formula; system; functional; remark; weakening of adsorption relative to the clean surface (positive if weaker) [eV]
ScCp2Cl adsorbed on Al/Sc-terminated Al3Sc(111) precovered with 5.4 C2H5 per nm²; slab area 2.03 × 10⁻¹⁴ cm² per cell; optB88-vdW//rev-vdW-DF2; "the same calculation in rev-vdW-DF2 missed its lab check on clean surfaces; it binds differently on the clean surface"; 0.59
AlH(CH₃)₂ on the Al/Ir-terminated (110) surface of IrAl at an initial CH₂CHCH₂ coverage of 2.9 nm⁻²; slab area 1.02 × 10⁻¹⁴ cm² per cell; rev-vdW-DF2; "this method missed its lab check on clean surfaces; a bond is so stretched that an adsorbate may be little more than its pieces; it may split as it lands"; 0.00
RhCl3 adsorbed on Al/Rh-terminated RhAl(110) precovered with 11.9 H per nm²; 1.01 nm² cell; rev-vdW-DF2; "this method missed its lab check on clean surfaces; it may split as it lands; an adsorbed state may be short-lived"; 0.04
atomic H on Rh (111) pre-dosed with MeCp at 1.9 nm⁻²; slab area 1.57 × 10⁻¹⁴ cm² per cell; optB88-vdW//rev-vdW-DF2; "the same calculation in rev-vdW-DF2 missed its lab check on clean surfaces; the clean surface's cell may differ in width"; 0.03